Calculated properties

MoC in P63/mmc | DFT (PBEsol) | bulk modulus 366 GPa
intermetallic Ti4CdAg in Pmmn | DFT (PBEsol) | bulk modulus 112 GPa
intermetallic ZrPtAl in P-62m | DFT (r2SCAN) (remark: doubtful: it relaxed to a cell whose proportions differ from the given one's by over 8%) | bulk modulus 166 GPa
InAl4P2As3 in I-4m2 | DFT (r2SCAN) | bulk modulus 77 GPa